Formula & System & Method & Remark & log10(reaction probability per collision from the gas) at 300 °C, site blocking by the layer ignored \\
\hline
Ir(Me-amd)(CO)$_{2}$(ads) → Ir(CH$_{3}$NC(CH$_{3}$)NCH$_{2}$)(CO)$_{2}$(ads) + H(ads) on the Ir(111) surface precovered with 7.4 O atoms per nm² & 1.61 nm² cell, Me-amd: N,N'-dimethylacetamidinate & harmonic transition-state theory on RPBE//rev-vdW-DF2 & may be too fast, as any rise to the separated fragments isn't counted & -16.0 \\
the reaction NH3* → NH2* + H* on Ru(0001) precovered with 1.9 (MeCp) per nm² & 1.59 nm² cell & harmonic transition-state theory on rev-vdW-DF2 & this method missed its lab check on clean surfaces' barriers; any barrier to entering the layer is left out & -3.2 \\
reaction MoH2Cp2* → MoH2(Cp)* + (Cp)* on Mo(110) precovered with 10.3 CO per nm² & slab area 1.75 × 10⁻¹⁴ cm² per cell & harmonic transition-state theory on r2SCAN+rVV10//rev-vdW-DF2 & the same calculation in rev-vdW-DF2 missed its lab check on clean surfaces' barriers; the saddle has no imaginary mode on a rigid slab; any barrier to entering the layer is left out; may be too fast, as any rise to the separated fragments isn't counted & 0.0 \\